{"compound": "Pt12GaSn3", "space_group": "P4/mmm", "method": "r²SCAN", "mean imaginary dielectric constant ε₂ due to interband transitions at wavelengths of 800 to 2500 nm": 22}
{"compound": "Co1 Ir1 Sc2", "space_group": "P4/mmm", "method": "r²SCAN", "mean imaginary dielectric constant ε₂ due to interband transitions at wavelengths of 800 to 2500 nm": 36}
{"compound": "ordered SrSn1.5Ge0.5", "space_group": "Pmm2", "method": "r²SCAN", "mean imaginary dielectric constant ε₂ due to interband transitions at wavelengths of 800 to 2500 nm": 22}
{"compound": "YIrPdGe2", "space_group": "I-4m2", "method": "r²SCAN", "mean imaginary dielectric constant ε₂ due to interband transitions at wavelengths of 800 to 2500 nm": 36}
{"compound": "La4IrS3", "space_group": "I4/mmm", "method": "r2SCAN+rVV10", "mean imaginary dielectric constant ε₂ due to interband transitions at wavelengths of 800 to 2500 nm": 7.8}
{"compound": "Ag1 Al2 Cr1 Ir2 Ti2", "space_group": "P-4m2", "method": "r²SCAN", "mean imaginary dielectric constant ε₂ due to interband transitions at wavelengths of 800 to 2500 nm": 24}
{"compound": "LaNi2B2C", "space_group": "I4/mmm", "method": "r²SCAN", "mean imaginary dielectric constant ε₂ due to interband transitions at wavelengths of 800 to 2500 nm": 12}
{"compound": "MnRhPtGa", "space_group": "Pmmm", "method": "r²SCAN", "mean imaginary dielectric constant ε₂ due to interband transitions at wavelengths of 800 to 2500 nm": 37}
{"compound": "NbV3Ga2C2", "space_group": "P3m1", "method": "r²SCAN", "mean imaginary dielectric constant ε₂ due to interband transitions at wavelengths of 800 to 2500 nm": 26}
{"compound": "In6 Ir4 La1", "space_group": "I-42m", "method": "r²SCAN", "mean imaginary dielectric constant ε₂ due to interband transitions at wavelengths of 800 to 2500 nm": 36}
{"compound": "Ga1 La2 Si1", "space_group": "Amm2", "method": "r²SCAN", "mean imaginary dielectric constant ε₂ due to interband transitions at wavelengths of 800 to 2500 nm": 18}
{"compound": "Ca4ScHf3As8", "space_group": "R-3m", "method": "r²SCAN", "mean imaginary dielectric constant ε₂ due to interband transitions at wavelengths of 800 to 2500 nm": 10}
{"compound": "Ru1 Sc3 Zn2", "space_group": "P4/mmm", "method": "r²SCAN", "mean imaginary dielectric constant ε₂ due to interband transitions at wavelengths of 800 to 2500 nm": 10}
{"compound": "BaLaIn2Sn2", "space_group": "P-3m1", "method": "r²SCAN", "mean imaginary dielectric constant ε₂ due to interband transitions at wavelengths of 800 to 2500 nm": 10}
{"compound": "Au1 Mg2 Pd5", "space_group": "I4/mmm", "method": "r²SCAN", "mean imaginary dielectric constant ε₂ due to interband transitions at wavelengths of 800 to 2500 nm": 28}
{"compound": "Dy3 In1 N1", "space_group": "Pm-3m", "method": "r²SCAN", "mean imaginary dielectric constant ε₂ due to interband transitions at wavelengths of 800 to 2500 nm": 3.9}
{"compound": "C1 Ge1 Sc2 Y1", "space_group": "P4/mmm", "method": "r²SCAN", "mean imaginary dielectric constant ε₂ due to interband transitions at wavelengths of 800 to 2500 nm": 12}
{"compound": "Ge3 Hf3 Ta2", "space_group": "P63/mcm", "method": "r²SCAN", "mean imaginary dielectric constant ε₂ due to interband transitions at wavelengths of 800 to 2500 nm": 30}
{"compound": "titanium monoarsenide (TiAs)", "space_group": "P63/mmc", "method": "r²SCAN", "mean imaginary dielectric constant ε₂ due to interband transitions at wavelengths of 800 to 2500 nm": 35}
{"compound": "Co1 Cr1 Ti2", "space_group": "P4/mmm", "method": "r²SCAN", "mean imaginary dielectric constant ε₂ due to interband transitions at wavelengths of 800 to 2500 nm": 27}
{"compound": "As1 Ni1 Ti2", "space_group": "P21/m", "method": "r²SCAN", "mean imaginary dielectric constant ε₂ due to interband transitions at wavelengths of 800 to 2500 nm": 35}
{"compound": "Sr2Rh2Al", "space_group": "Immm", "method": "r²SCAN", "mean imaginary dielectric constant ε₂ due to interband transitions at wavelengths of 800 to 2500 nm": 17}
{"compound": "LaRuBN", "space_group": "P4/nmm", "method": "r²SCAN", "mean imaginary dielectric constant ε₂ due to interband transitions at wavelengths of 800 to 2500 nm": 20}
{"compound": "Cu2 Pd1 Ti2", "space_group": "P4/nmm", "method": "r²SCAN", "mean imaginary dielectric constant ε₂ due to interband transitions at wavelengths of 800 to 2500 nm": 33}